Computed values

NaIn2BiI6 (R3) by r²SCAN+SOC (remark: doubtful: it includes the strain energy of another functional's geometry) → energy of formation -0.8 eV/atom
lithium peroxide (LiO) (Pnma, No. 62), (001) surface, 15.4 Å thick film by SevenNet-l3i5 (machine-learned potential) → surface energy 0.6 J/m2
stannite-type ZnCu₂GeTe₄, Sn-for-Ge substitution (SnGe), sublattice concentration 1/4 by r²SCAN+rVV10 → substitution energy -0.3 eV
Ga₅Au₂ (001) surface (C2/c, No. 15), 12.3 Å thick film by HSE06 hybrid DFT (remark: doubtful: it includes the strain energy of another functional's geometry) → surface energy 0.5 J/m2
reidite (zirconium silicate), Ir-for-Zr substitution (IrZr), sublattice concentration 1/8 by rVV10 → net spin moment of the cell 0.999 μB, largest spin moment on one atom 0.653 μB
ordered Ta₀.₅Nb₀.₅VO₃ (R3, No. 146) by r2SCAN meta-GGA → density of states within about 0.4 eV of the Fermi level 0.279 states/eV per atom, spin polarisation near the Fermi level -48.65 %, largest spin moment on one atom 2.040 μB
ordered CoSbTe₀.₂₅S₀.₇₅ (P1, No. 1) by DFT (PBEsol) → volume 17 Å³/atom
Sc4SeS3 (P63/mmc) by r2SCAN meta-GGA → density of states within about 0.4 eV of the Fermi level 0.455 states/eV per atom
Ag₃Cu₃Sc₄ (Amm2, No. 38) by r²SCAN+SOC (remark: doubtful: it includes the strain energy of another functional's geometry) → energy of formation -0.2 eV/atom
Ni₂Mn₃ (110) surface (P4/mmm, No. 123), 7.8 Å thick film by HSEsol → work function 4.0 eV
GaMo₄Se₈ (I-4m2, No. 119), Te-for-Se substitution (TeSe) (3-fold site), sublattice concentration 1/16 by r2SCAN meta-GGA (remark: doubtful: the cells may differ in a second way, such as a distortion that only some of them made, so their differences needn't come from the stated change) → lattice constant a 7.278 Å, lattice constant c 10.29 Å, change in volume per atom 1.362 %
Pd₃Rh (100) surface (I4/mmm, No. 139), 7.7 Å thick film by DFT-LDA (remark: doubtful: the average over energy may be far from the value at the Fermi level itself, and can even change the other way) → density of states within about 0.2 eV of the Fermi level 1.928 states/eV per atom
PtPd6Ag (P4/mmm), Cu substituting for Pt, 1 in 4 by HSE06 hybrid DFT → substitution energy -0.7 eV
Nb₃HfC₂N₂ (010) surface (Cm, No. 8), 4.6 Å thick film by HSE06 hybrid DFT → calculated band gap 0.0 eV
NbPbF₆ (110) surface (Fm-3m, No. 225), 9.4 Å thick film by r2SCAN meta-GGA → mean distance to the nearest neighbour 2.012 Å, distance between the film's outermost nuclei 8.626 Å, shortest distance between two atoms 1.874 Å
Zn₄Mg₆Ba (P-6m2, No. 187), neutral vacancy on the Zn sublattice (VZn) (8-fold site), 33-atom supercell, elemental reference states by DFT (PBEsol) → defect formation energy 1.1 eV
ZnCu₂Zr (110) surface (Fm-3m, No. 225), 4.3 Å thick film by HSE12s → calculated band gap 0.0 eV
NiSrSi₂, (11-20)-oriented film, ca. 10 Å thick, in the ordered crystal's own setting, outermost Ni sites occupied by Pd by vdW-DF2 → calculated band gap 0.0 eV
BiPb₂ScO₆ (010) surface (P2₁/c, No. 14), 8.8 Å thick film by r²SCAN+rVV10 → electron affinity 4.8 eV
ordered In₀.₆Ga₀.₄P (Cm, No. 8), Cd-for-In substitution (CdIn) (site 1 of 3), sublattice concentration 1/9 by r2SCAN meta-GGA → lattice constant a 13.39 Å, lattice constant b 4.014 Å, lattice constant c 9.924 Å, mean distance from the doped site to its 4 nearest neighbours 2.540 Å, change in volume per atom -0.160 %
ordered Ba₀.₅Sr₀.₅Ag₄Zn (P-6m2, No. 187) by HSE06 hybrid DFT → energy of formation -0.2 eV/atom
RhRu₄ (10-10) surface (P-3m1, No. 164), 9.3 Å thick film by r2SCAN meta-GGA → work function 4.8 eV
CaPt3Ga2 (P6/mmm) by SevenNet-0 (machine-learned potential) → bulk modulus 145 GPa
ZrInSn (Cmcm), (001) surface, 10.4 Å film by r²SCAN+SOC (remark: doubtful: it includes the strain energy of another functional's geometry) → surface energy 1.2 J/m2